Relaxed structures from a DFT study of interstitial H at the In core of the 30° Shockley partial in InP (F-43m)

They can include metastable forms and reference structures, such as a clean host or a free molecule. Learned potentials proposed many of the starting structures, and made any amorphous part.

The defect in the dipole's cell (HIn288P288, charge +3), relaxed in r2SCAN:
577
Lattice="22.3452 -20.4671 0.9988 21.172 20.4671 -0.9253 0 0 16.707" pbc="T T T"
P 13.006 9.78 -0.401
P 27.513 9.783 -0.254
In 15.434 10.618 -0.276
In 29.908 10.643 -0.34
P 15.466 13.187 -0.257
P 17.894 6.388 -0.224
P 25.143 6.376 -0.187
In 20.309 7.227 -0.188
In 27.539 7.235 -0.249
P 20.283 9.782 -0.209
In 22.695 10.629 -0.203
P 22.698 13.185 -0.169
In 17.893 14.031 -0.179
In 25.104 14.037 -0.202
P 22.81 2.967 -0.098
In 17.966 3.836 -0.15
In 25.204 3.825 -0.122
P 17.963 16.596 -0.088
P 25.128 16.59 -0.122
In 20.392 17.465 -0.067
In 15.859 0.441 0.04
In 22.951 0.416 0.042
P 13.522 -0.48 0.142
P 18.3 -3.826 0.209
In 20.706 -2.981 0.178
In 13.549 -3.033 0.293
In 27.997 -3.004 0.257
P 30.525 -7.243 0.401
P 32.971 -3.769 0.39
In 11.176 -6.562 0.481
In 32.944 -6.369 0.495
P 11.227 -4.049 0.492
P 8.739 -7.286 0.619
In 6.346 -3.007 0.734
In 35.421 -3.026 0.804
P 6.389 -0.445 0.867
In 4.056 0.467 0.986
P 42.946 -0.441 1.093
P 35.71 -0.452 1.163
In 40.563 0.433 1.159
P 4.406 3 1.239
In 6.861 3.827 1.303
P 6.921 6.383 1.422
In 35.998 3.948 1.469
P 35.984 6.475 1.54
P 9.973 -0.638 1.629
In 33.554 0.684 1.618
In 9.36 7.191 1.621
P 11.892 2.918 1.719
P 33.575 3.165 1.705
In 31.14 7.303 1.721
P 31.135 9.838 1.737
In 11.794 10.646 1.67
In 14.302 3.821 1.848
P 14.245 6.378 1.767
P 28.759 6.406 1.839
P 16.654 9.783 1.823
In 26.306 10.634 1.841
In 28.786 3.862 1.892
P 21.523 6.378 1.909
In 16.667 7.223 1.855
In 23.928 7.229 1.899
P 23.902 9.782 1.883
In 19.074 10.626 1.879
P 19.093 13.187 1.911
P 26.304 13.185 1.872
In 21.509 14.04 1.929
P 19.183 2.976 1.96
P 26.418 2.968 1.974
In 21.59 3.825 1.978
P 21.567 16.599 2.017
In 23.98 17.466 1.993
P 24.19 -0.442 2.133
P 31.393 -0.436 2.117
In 12.243 0.408 2.145
In 19.349 0.428 2.141
In 26.579 0.42 2.113
In 21.953 -16.612 2.238
P 16.951 -0.425 2.189
P 19.536 -17.478 2.28
P 22.01 -14.057 2.328
In 24.43 -13.208 2.338
In 22 -6.389 2.343
P 21.934 -3.834 2.271
In 17.104 -2.977 2.302
In 24.343 -2.995 2.284
In 17.228 -13.165 2.383
P 17.209 -10.621 2.419
P 24.449 -10.649 2.372
In 19.621 -9.78 2.372
In 26.87 -9.811 2.421
P 19.588 -7.229 2.358
P 26.862 -7.246 2.393
In 14.755 -6.395 2.445
P 14.71 -3.843 2.408
P 29.25 -3.836 2.377
In 31.676 -3.005 2.435
In 29.283 -6.41 2.471
In 9.962 -3.101 2.474
P 31.726 -10.697 2.568
In 12.376 -9.802 2.562
P 12.358 -7.26 2.606
P 34.162 -7.236 2.61
In 7.532 -6.433 2.713
In 36.596 -6.425 2.82
P 7.558 -3.885 2.772
In 7.821 0.427 2.799
P 36.649 -3.848 2.902
In 39.099 -3.016 2.997
P 2.968 -0.442 3.093
In 0.586 0.436 3.149
P 39.298 -0.45 3.213
In 36.95 0.484 3.278
P 8.134 2.925 3.375
P 37.111 3.022 3.546
In 10.593 3.717 3.747
P 10.584 6.302 3.732
In 34.784 7.288 3.652
In 32.319 3.965 3.807
P 32.364 6.485 3.796
In 13.001 7.2 3.839
P 13.007 9.777 3.777
In 29.92 10.671 3.832
In 27.539 7.253 3.928
P 27.522 9.801 3.921
In 15.431 10.624 3.901
P 15.457 13.195 3.919
P 15.527 2.969 3.974
P 29.992 3.006 3.991
In 17.951 3.816 4.033
P 17.888 6.374 3.955
P 25.146 6.383 3.987
In 20.304 7.222 3.992
P 20.286 9.78 3.969
In 22.698 10.633 3.976
P 22.715 13.192 4.008
In 17.885 14.033 3.997
In 25.124 14.052 3.975
P 22.811 2.97 4.074
In 25.201 3.833 4.052
P 17.942 16.597 4.085
P 25.189 16.613 4.054
In 20.37 17.459 4.11
P 27.783 -0.455 4.227
P 20.584 -0.438 4.217
In 15.663 0.425 4.24
In 22.971 0.421 4.204
In 30.131 0.472 4.175
P 23.133 -17.475 4.325
In 25.558 -16.614 4.334
In 18.361 -16.596 4.378
P 25.628 -14.059 4.431
In 20.814 -13.194 4.422
P 23.212 -7.239 4.439
In 18.38 -6.389 4.449
P 18.32 -3.838 4.383
P 25.573 -3.845 4.391
In 20.72 -2.989 4.353
In 27.988 -3.01 4.44
P 13.223 -0.434 4.37
P 18.398 -14.045 4.463
In 28.055 -13.219 4.501
P 28.087 -10.656 4.521
P 20.818 -10.639 4.459
In 16.007 -9.787 4.52
In 23.235 -9.797 4.457
P 15.977 -7.241 4.516
In 25.63 -6.406 4.47
In 13.477 -2.983 4.475
P 13.603 -10.647 4.615
In 30.515 -9.822 4.636
P 30.524 -7.242 4.58
P 32.97 -3.773 4.578
In 32.945 -6.373 4.675
In 11.114 -6.35 4.668
P 11.058 -3.763 4.686
P 8.733 -7.25 4.794
In 6.434 -3.001 4.903
In 35.419 -3.017 4.989
P 6.731 -0.442 4.993
In 4.288 0.425 5.13
P 35.69 -0.441 5.342
P 42.86 -0.445 5.268
In 40.483 0.437 5.331
P 4.444 2.978 5.406
In 6.885 3.81 5.461
P 6.932 6.372 5.585
In 35.988 3.945 5.663
P 35.98 6.472 5.733
In 9.364 7.191 5.79
In 11.795 10.646 5.847
In 33.533 0.685 5.857
P 11.842 2.884 5.927
P 33.563 3.167 5.889
P 14.231 6.355 5.949
In 31.132 7.309 5.892
P 31.131 9.843 5.905
In 14.274 3.79 6.037
P 28.752 6.41 6.012
In 16.657 7.212 6.03
P 16.649 9.776 5.995
In 26.305 10.628 6.019
P 19.19 2.974 6.134
P 26.403 2.969 6.148
In 28.769 3.868 6.075
P 21.526 6.375 6.085
In 23.931 7.225 6.077
P 23.902 9.777 6.061
In 19.07 10.623 6.053
P 19.093 13.186 6.082
P 26.299 13.178 6.056
In 21.51 14.041 6.1
In 23.983 17.476 6.149
In 21.596 3.823 6.155
P 21.57 16.601 6.18
P 16.971 -0.436 6.287
P 24.156 -0.449 6.313
P 31.37 -0.446 6.293
In 19.364 0.425 6.279
In 26.535 0.419 6.287
In 21.937 -16.61 6.417
P 19.517 -17.478 6.457
P 22.001 -14.056 6.505
In 24.42 -13.202 6.516
P 24.444 -10.645 6.549
P 19.583 -7.232 6.543
In 21.995 -6.394 6.524
P 14.711 -3.853 6.534
P 21.927 -3.839 6.456
In 17.103 -2.986 6.458
In 24.335 -3 6.464
In 17.223 -13.167 6.566
P 17.206 -10.623 6.606
In 19.618 -9.783 6.553
In 26.867 -9.811 6.601
P 26.859 -7.247 6.571
In 14.76 -6.404 6.602
P 29.242 -3.84 6.557
In 31.667 -3.011 6.622
In 12.106 0.401 6.566
P 31.727 -10.698 6.742
In 12.376 -9.81 6.695
P 12.36 -7.268 6.694
In 29.28 -6.414 6.651
P 34.162 -7.239 6.789
In 7.527 -6.449 6.905
In 9.927 -3.1 6.915
In 36.592 -6.417 7
P 7.528 -3.905 6.994
P 36.641 -3.839 7.088
In 39.092 -3.014 7.179
P 2.987 -0.428 7.18
In 7.681 0.443 7.225
In 0.593 0.435 7.261
P 39.273 -0.45 7.406
In 36.915 0.472 7.496
P 8.091 2.961 7.577
P 9.932 -0.629 7.74
P 37.104 3.012 7.731
In 34.769 7.317 7.836
In 10.562 3.737 7.944
P 10.575 6.316 7.91
In 32.304 3.984 7.985
P 32.351 6.505 7.967
In 12.997 7.204 8.016
P 13.007 9.78 7.954
In 29.908 10.643 8.012
P 15.557 2.973 8.147
P 17.895 6.386 8.129
In 27.537 7.237 8.114
P 20.284 9.781 8.145
P 27.512 9.784 8.101
In 15.433 10.624 8.074
P 15.463 13.195 8.09
P 29.98 3.008 8.157
In 17.968 3.834 8.205
In 25.202 3.823 8.24
P 25.142 6.374 8.168
In 20.311 7.226 8.167
In 22.696 10.628 8.152
P 22.699 13.184 8.184
In 17.891 14.036 8.171
In 25.104 14.036 8.152
P 25.129 16.59 8.231
In 30.07 0.469 8.316
P 22.808 2.965 8.257
P 17.959 16.6 8.256
In 20.389 17.468 8.282
P 27.732 -0.461 8.383
P 20.544 -0.432 8.403
In 15.862 0.441 8.394
In 22.945 0.414 8.394
P 23.135 -17.478 8.49
In 25.564 -16.618 8.493
In 20.703 -2.983 8.531
P 13.524 -0.48 8.496
In 18.35 -16.602 8.56
P 18.395 -14.051 8.642
P 25.63 -14.062 8.596
In 20.81 -13.199 8.602
P 20.818 -10.644 8.637
In 23.233 -9.801 8.637
P 23.211 -7.245 8.617
In 18.367 -6.383 8.628
In 25.626 -6.41 8.648
P 25.566 -3.851 8.567
P 18.297 -3.829 8.562
In 13.55 -3.033 8.647
In 27.977 -3.01 8.617
In 28.061 -13.234 8.668
P 28.088 -10.667 8.695
In 15.992 -9.778 8.699
P 15.958 -7.228 8.697
P 13.577 -10.608 8.794
In 30.514 -9.828 8.812
P 30.522 -7.248 8.758
In 11.177 -6.562 8.835
P 11.227 -4.05 8.846
P 32.971 -3.78 8.755
In 32.943 -6.375 8.854
P 8.74 -7.286 8.971
In 6.347 -3.008 9.087
In 35.413 -2.985 9.175
P 6.389 -0.446 9.219
In 4.057 0.466 9.335
P 42.923 -0.437 9.432
P 35.635 -0.42 9.547
In 40.531 0.431 9.49
P 4.407 2.999 9.592
In 6.861 3.826 9.656
In 35.956 3.928 9.84
P 6.921 6.383 9.775
P 35.976 6.461 9.899
P 9.973 -0.638 9.984
P 33.533 3.178 10.032
In 9.36 7.19 9.975
In 11.794 10.647 10.026
P 11.893 2.918 10.073
P 14.245 6.378 10.121
In 31.137 7.306 10.079
P 31.133 9.841 10.09
In 33.467 0.679 10.23
In 14.303 3.82 10.202
P 28.76 6.398 10.196
In 16.668 7.223 10.206
P 16.653 9.784 10.172
P 23.903 9.78 10.238
In 19.073 10.628 10.231
In 26.307 10.633 10.198
P 26.304 13.185 10.227
P 19.185 2.975 10.315
P 26.42 2.966 10.332
In 21.593 3.822 10.336
In 28.796 3.851 10.269
P 21.525 6.376 10.264
In 23.931 7.226 10.256
P 19.092 13.188 10.26
In 21.508 14.042 10.28
In 23.979 17.467 10.344
P 31.256 -0.477 10.38
P 21.565 16.601 10.365
P 16.954 -0.426 10.544
P 24.171 -0.447 10.49
In 12.244 0.407 10.498
In 19.354 0.427 10.499
In 26.556 0.416 10.477
P 19.523 -17.482 10.631
In 21.942 -16.616 10.589
P 21.927 -3.839 10.625
In 24.335 -2.999 10.64
P 22.005 -14.061 10.681
In 17.216 -13.172 10.74
In 24.425 -13.214 10.691
P 24.443 -10.655 10.726
In 19.617 -9.785 10.726
P 26.853 -7.256 10.747
P 19.584 -7.233 10.712
In 21.995 -6.393 10.698
P 29.227 -3.854 10.732
In 17.105 -2.977 10.656
P 17.205 -10.627 10.774
In 26.865 -9.819 10.775
In 14.755 -6.396 10.799
In 29.272 -6.421 10.827
P 14.711 -3.843 10.762
In 9.962 -3.101 10.828
In 31.644 -3.003 10.776
P 31.726 -10.698 10.922
In 12.376 -9.802 10.918
P 12.358 -7.26 10.96
P 34.164 -7.237 10.966
In 7.533 -6.435 11.067
P 7.558 -3.886 11.126
In 36.598 -6.42 11.17
In 7.819 0.426 11.152
P 36.657 -3.846 11.25
In 39.106 -3.012 11.349
P 2.964 -0.441 11.44
In 0.58 0.436 11.487
P 39.32 -0.452 11.561
In 36.951 0.428 11.654
P 8.134 2.924 11.729
P 37.096 2.989 11.898
In 34.779 7.288 12.008
H 33.539 0.681 12.092
In 10.593 3.716 12.101
P 10.584 6.301 12.085
P 13.007 9.776 12.132
In 32.358 3.973 12.171
P 32.358 6.497 12.153
In 13 7.199 12.192
In 29.921 10.668 12.189
P 15.528 2.969 12.328
P 30.027 2.978 12.342
P 17.887 6.374 12.308
P 25.151 6.381 12.344
In 20.304 7.223 12.345
In 27.546 7.247 12.287
P 20.285 9.781 12.322
P 27.524 9.797 12.277
In 15.432 10.621 12.251
In 22.697 10.634 12.328
P 15.459 13.19 12.267
In 17.886 14.031 12.35
In 25.123 14.054 12.328
P 22.817 2.969 12.433
In 17.951 3.817 12.387
In 25.21 3.829 12.413
P 22.713 13.194 12.36
P 17.948 16.594 12.437
P 25.187 16.614 12.407
In 30.137 0.422 12.509
In 20.373 17.459 12.462
P 27.767 -0.456 12.585
P 20.59 -0.437 12.577
In 15.664 0.425 12.594
In 22.979 0.42 12.573
P 23.13 -17.476 12.673
In 18.336 -16.608 12.729
In 25.555 -16.615 12.685
P 18.321 -3.837 12.738
P 25.565 -3.85 12.745
In 20.721 -2.988 12.709
P 13.224 -0.434 12.724
P 18.394 -14.054 12.815
P 25.628 -14.059 12.783
In 20.809 -13.2 12.775
P 20.815 -10.644 12.812
In 23.231 -9.8 12.811
P 23.209 -7.242 12.793
In 18.381 -6.389 12.803
In 25.626 -6.409 12.824
In 13.477 -2.983 12.828
In 27.977 -3.008 12.793
In 28.055 -13.219 12.855
P 28.089 -10.655 12.874
In 16.007 -9.787 12.874
P 15.977 -7.241 12.87
P 30.529 -7.239 12.932
P 32.983 -3.751 12.917
P 13.605 -10.646 12.969
In 30.516 -9.818 12.99
In 32.948 -6.352 13.024
In 11.113 -6.35 13.021
P 11.058 -3.763 13.039
P 8.733 -7.252 13.149
In 6.433 -3.001 13.256
In 35.448 -3.013 13.349
P 6.728 -0.441 13.345
In 4.283 0.425 13.481
P 42.882 -0.447 13.619
In 40.508 0.435 13.675
P 35.834 -0.483 13.784
P 4.442 2.979 13.758
In 6.884 3.81 13.814
In 33.616 0.671 13.946
P 6.931 6.373 13.938
In 35.991 3.942 14.012
P 35.989 6.472 14.084
In 9.364 7.192 14.143
In 11.794 10.65 14.199
P 11.841 2.883 14.28
P 33.586 3.163 14.25
P 14.231 6.355 14.303
In 31.138 7.306 14.251
P 16.648 9.775 14.349
P 31.133 9.841 14.265
In 14.273 3.789 14.39
In 28.802 3.847 14.414
P 21.525 6.377 14.438
P 28.761 6.397 14.368
In 16.656 7.212 14.382
In 23.931 7.226 14.429
P 23.901 9.779 14.414
In 19.07 10.623 14.407
In 26.305 10.628 14.371
P 19.092 13.185 14.436
P 26.298 13.178 14.409
P 19.19 2.976 14.488
P 26.424 2.968 14.507
In 21.596 3.824 14.508
In 21.509 14.042 14.453
P 21.57 16.602 14.535
In 23.983 17.477 14.504
P 16.972 -0.435 14.642
P 31.44 -0.414 14.624
In 19.365 0.427 14.635
P 24.18 -0.443 14.681
In 26.567 0.419 14.661
P 19.519 -17.478 14.802
In 21.936 -16.61 14.766
P 21.932 -3.835 14.811
In 17.104 -2.985 14.812
In 24.34 -2.996 14.819
P 22.004 -14.055 14.857
In 17.228 -13.165 14.916
In 24.422 -13.2 14.868
P 24.446 -10.643 14.901
In 19.621 -9.781 14.907
P 19.586 -7.229 14.897
P 26.864 -7.243 14.923
In 21.998 -6.39 14.879
P 14.712 -3.852 14.888
P 29.256 -3.832 14.902
In 12.104 0.401 14.919
P 17.21 -10.62 14.959
In 12.376 -9.808 15.047
In 26.869 -9.807 14.954
P 12.361 -7.267 15.047
In 14.76 -6.403 14.956
In 29.285 -6.404 14.999
In 31.675 -2.971 14.951
P 31.727 -10.697 15.095
P 34.162 -7.234 15.138
In 7.526 -6.449 15.259
P 7.527 -3.904 15.348
In 9.926 -3.1 15.268
In 36.601 -6.436 15.355
P 36.663 -3.867 15.44
In 39.108 -3.018 15.536
P 2.991 -0.428 15.536
In 0.598 0.437 15.619
In 7.678 0.443 15.578
P 39.359 -0.462 15.777
In 37.02 0.47 15.849
P 8.09 2.961 15.931
P 9.93 -0.629 16.093
P 37.129 3.014 16.079
In 34.776 7.322 16.178
In 10.561 3.737 16.297
In 32.34 3.973 16.325
P 10.575 6.316 16.264
P 32.365 6.496 16.328
In 12.996 7.204 16.368
P 15.556 2.974 16.5
P 30.011 3.01 16.519
In 30.171 0.472 16.674
P 23.136 -17.476 16.841
In 25.565 -16.617 16.845
P 20.548 -0.429 16.758
P 27.814 -0.448 16.754
In 18.369 -16.597 16.911
P 25.631 -14.06 16.949
P 25.582 -3.84 16.921
P 18.405 -14.046 16.993
In 20.818 -13.193 16.955
In 28.062 -13.231 17.022
P 28.089 -10.663 17.048
P 20.824 -10.639 16.99
In 23.239 -9.795 16.99
P 23.219 -7.238 16.97
In 18.369 -6.38 16.982
In 25.636 -6.401 17
P 13.579 -10.604 17.146
In 15.995 -9.775 17.051
P 15.96 -7.225 17.051
In 30.515 -9.824 17.165
